Calculated properties

With r2SCAN meta-GGA, we obtain for a complex of one oxygen vacancy and one added nitrogen atom near the boundary between an amorphous Al₂O₃ film and bixbyite-phase In₂O₃(001) (4.7 Å into the bixbyite In2O3 from interface 1) (remark: one site in one model; the same calculation in HSE06 missed its lab check) an ε(+2/0) − E_VBM of bixbyite In₂O₃ of 0.35 eV and an ε(0/-1) − E_VBM of bixbyite In₂O₃ of 1.25 eV.

Calculations on cleavage through a sheet of Ge on Al sites in the (111) plane of Al [Fm-3m] (3.63 Ge per nm² or 1 per 4 primitive cells of the plane, neutral cell, cut between atomic planes 2.30 Å apart) with PBEsol on rescaled r2SCAN geometries (remark: the same calculation in r2SCAN missed its lab check) yield a change in relaxed work of separation per Ge atom (bulk-to-surface segregation energy, negative if embrittling) of -0.30 eV and a change in relaxed work of separation ΔW_sep/W_sep,0 relative to the pure crystal of -8.8 %.

With DFT-LDA, we obtain for perovskite-type SrHfO₃ with 2 Nb on the Hf sublattice and 1 vacancy on the Sr sublattice per 8 formula units (lowest arrangement found, stress-free, space group P1, pseudocubic axes a ≤ b ≤ c) (remark: not checked against measurements) an a-axis length of 4.000 Å, a b lattice parameter of 4.008 Å, a unit cell parameter c of 4.022 Å, a volume per formula unit of 64.48 Å³, a ⟨B–X–B⟩ angle (B = octahedral cation, X = bridging anion) of 158.9 degrees and a maximum deviation of the cell angles from 90° of 0.2 degrees.

With r2SCAN meta-GGA, we obtain for substitutional aluminum on the gallium site in InGaZnO₄ [P2/m, monoclinic] (Ga and Zn ordered in rows, charge 0, Cs symmetry, local vibrational mode: the only one, mainly a stretch of O-Al) (remark: its lab check passed, but had no case like this; may lie within the host's longitudinal optical band) a harmonic vibrational frequency of 714 cm⁻¹.

Calculations on Si substituting for one Nb atom at a depth of 3.3 Å in Si-terminated NbSi₂(101̄2) with r2SCAN+rVV10 on rescaled rev-vdW-DF2 geometries (remark: the same calculation in rev-vdW-DF2 missed its lab check on pure metals) yield a substitution energy E_sub (Si on the Nb site, elemental solid reference states) of 3.88 eV and a seg. energy (ref. like site at depth 4.1 Å, negative favors this site) of -0.55 eV.

With RPBE//rev-vdW-DF2, we obtain for the surface step CH₃C(CH)OH* + O* → CH₃C(C)OH* + OH* on the (0001) face of ruthenium an ETS − EIS, with the reactants adsorbed separately as the initial state of 1.13 eV.

With r2SCAN+rVV10, we obtain for the reaction Hf(OtBu)4 → C16H35HfO4* + H* (by C-H scission; Hf(OtBu)4 = tetrakis(tert-butoxo)hafnium) at a full inhibitor layer of acetylacetone (enol) (bound by Hacac → C5H7O2* + ½ H2; 2.7 per nm²), less one molecule per cell, on Cu(111) (clean surface) (1.48 nm² cell) (remark: the inhibitors move aside, over an unknown barrier) a transition-state Bader charge of the reacting Cu atom of 0.17 e, a transition-state Bader charge of the reacting C atom of -0.19 e and a transition-state Bader charge of the reacting H atom of -0.12 e.

With r2SCAN+rVV10, we obtain for the etch step NF3(g) → F (on 1 Re) + NF2 (on 1 Re) (NF3 breaking its N-F bond) on clean Re(0001) slab (1.05 nm² cell) a r(F-N) at the TS, bond broken of 1.53 Å and a lower bound on ν‡, the imaginary frequency at the saddle point of 287 cm⁻¹.

With rev-vdW-DF2, we obtain for IrCl₂* → IrCl* + Cl* on Al/Ir-terminated IrAl(110) (remark: this method puts whole depositions too far uphill) a reaction energy for separately adsorbed reactants and products of 0.02 eV.

Calculations on BBB* → B2* + B* on Al/Sc-terminated Al₃Sc(111) with harmonic transition-state theory on r2SCAN+rVV10//rev-vdW-DF2 (remark: the same calculation in rev-vdW-DF2 missed its lab check on barriers; the surface itself rearranges; an adsorbed atom has sunk below the surface) yield a log10 of the site-normalized backward rate constant in s⁻¹ at unit coverages, 300 °C of -3.0.

With DD-PBE0 on HSE06 geometries, we obtain for substitutional nitrogen on the oxygen site in hexagonal GeO₂ (charge +1, spin 1, about C1 symmetry, nucleus: N with 2 Ge at 1.93 to 1.95 Å, part of the defect and with the most spin) (remark: a lower, rearranged state exists) a ¹⁴N Fermi contact hyperfine constant of 34.1 MHz, a ¹⁴N anisotropic hyperfine constant b (A∥ = a + 2b) of -22.4 MHz, a ¹⁴N NQCC of -3.73 MHz and a Voronoi atomic spin population ρ of 1.867 electrons.

Calculations on the gas-phase reaction SiH2(NEt2)2 + HF → SiH2F(NEt2) + HNEt2 with transition-state theory on ωB97M-V//PBE0-D3(BJ) (remark: not checked against measurements; the barrier from the reactants' complex may be much higher) yield a log10(k′/s⁻¹), with k′ the pseudo-first-order rate constant at 100 Pa co-reactant and 200 °C of 1.2, a log10(k′/s⁻¹), with k′ the pseudo-first-order rate constant at 100 Pa co-reactant and 300 °C of 1.3 and a log10(k′/s⁻¹), with k′ the pseudo-first-order rate constant at 100 Pa co-reactant and 400 °C of 1.4.

With r2SCAN meta-GGA, we obtain for a freestanding 0.61-nm-thick (111)-oriented thin film of CoSi₂ [Fm3̄m, cubic] (6 atomic layers, both faces Si-terminated and cut 0.77 Å above the next Co layer, with 8.2 F atoms/nm² adsorbed in an ordered layer on the top face) an adsorption height of F relative to the highest film atom of 1.61 Å and a shortest F–Si adsorbate–substrate distance of 1.61 Å.

With PBEsol ΔSCF on r2SCAN geometries, we obtain for a defect pair of a missing nitrogen atom and hydrogen at an interstitial site in wurtzite AlN [P6₃mc, hexagonal] (charge +2, atom: Al with 3 N at 1.83 to 1.84 Å, 2.0 Å from the defect) (remark: such values missed their lab check, which had only other elements; the H fills the vacancy) a ΔEB(Al 2p) relative to the perfect crystal of 1.56 eV.

Calculations on the reaction CHBr(g) + e⁻ → CH⁻(g) + Br(g) with ωB97M-V//ωB97X-D3(BJ) (remark: not checked against measurements; a ground state's spin is unsure) yield a reaction threshold energy from thermochemistry at 0 K of 2.07 eV.

Calculations on an isolated pair of neutral Rb and Ir atoms (lowest electronic state found, head-on collision, by centre-of-mass energy) with scalar-relativistic PBE0 (remark: not checked against measurements) yield a closest-approach distance at 300 eV of 0.944 Å, a closest-approach distance at 1000 eV of 0.702 Å and a closest-approach distance at 3000 eV of 0.515 Å.

With CCSD(T)//ωB97X-D3(BJ), we obtain for the gas-phase dissociation Sn(OMe)3 → Sn(OMe)2 + OCH3 (remark: not checked against measurements) a bond dissociation energy at 0 K of 1.23 eV.

With HSE06+rVV10 on r2SCAN+rVV10 geometries, we obtain for one Sn atom on free-standing monolayer 1H-MoSe2 with a vacancy of one Mo and all its six Se neighbours (remark: the same calculation in r2SCAN+rVV10 missed its lab check; the empty opening is metastable) a binding strength at the deepest site, measured from the isolated atom (positive if bound) of 6.87 eV and a ΔE_min (ref. adatom on pristine sheet) of -5.76 eV.

Calculations on adsorbed HfI₂ on Hf/N-terminated HfN(100) with r2SCAN+rVV10//rev-vdW-DF2 (remark: the same calculation in rev-vdW-DF2 missed its lab check) yield an E_f [reference phases: Hf(s), HI(g), H₂(g)] of -4.67 eV.

With scalar-relativistic LDA, we obtain for a two-atom system of uncharged Sc and Ni in free space (lowest electronic state found, head-on collision, by centre-of-mass energy) (remark: not checked against measurements) a closest-approach distance at 1 eV of 1.421 Å, a closest-approach distance at 3 eV of 1.373 Å, a closest-approach distance at 10 eV of 1.265 Å, a closest-approach distance at 30 eV of 1.109 Å, a closest-approach distance at 100 eV of 0.894 Å and a closest-approach distance at 300 eV of 0.695 Å.

With r2SCAN on r2SCAN+rVV10 geometries, we obtain for a surface Ti atom (bonded to 5 O, and to O of the adsorbate; 1.5 Å below the adsorbate-free surface's top heavy atom) beside the adsorbed product of the step O-H* + MoO2Cl2 → O-MoO2Cl* + HCl on (001)-oriented anatase TiO₂ after surface hydroxylation (4.7 × 10¹⁴ terminal OH groups/cm²) (coverage 0.78 per nm²) (remark: the real surface's full reconstruction is left out; the product may have lower forms) a ground-state QTAIM charge of Ti of 2.32 e and a Bader charge on core-ionised Ti, counting the hole's positive charge of 2.11 e.

With r2SCAN meta-GGA, we obtain for a Zn atom (bonded to 5 O; to 4 O without the defect; 2.82 Å from the defect) at interstitial H (charge +1; as a hydroxyl; nearest metals Zn at 2.6 Å, In at 2.8 Å, Zn at 2.8 Å, In at 2.9 Å and Ga at 3.0 Å) in amorphous InGaZnO_x (In/Ga/Zn molar ratio 5/1/3) (remark: such values missed their lab check; a learned potential made the glass; includes a lasting rearrangement of the glass; the sign means little, as η is near 1) a nuclear quadrupole coupling constant C_Q of ⁶⁷Zn of -22.2 MHz and an electric field gradient asymmetry parameter of 0.96.

With r2SCAN with spin–orbit coupling, we obtain for SrNiSn₃ [I4mm, tetragonal] (r2SCAN structure) a ρ₀λ product along a (constant mean free path approximation) of 19.6 ×10⁻¹⁶ Ω m², a (ρ₀λ)_c, constant mean free path of 23.6 ×10⁻¹⁶ Ω m² and a constant-mean-free-path ρλ (harmonic mean over the three principal axes) of 20.8 ×10⁻¹⁶ Ω m².

Calculations on a Ga atom (bonded to 4 O; 3.75 Å from the defect) at an O vacancy holding one H (charge -1; as H on metal; the missing O was bonded to 3 Ga; nearest metals Ga at 1.6 Å, In at 1.8 Å, Ga at 2.1 Å, Ga at 3.1 Å and Ga at 3.4 Å) in amorphous In-Ga oxide (In:Ga = 1:5) with r2SCAN meta-GGA (remark: such values missed their lab check; a learned potential made the glass; metals trap two of the electrons, and in HSE06 such forms are almost never as stable as charge +1; the sign means little, as η is near 1) yield a ⁷¹Ga quadrupolar coupling constant C_Q of 17.6 MHz and an electric field gradient asymmetry parameter of 0.99.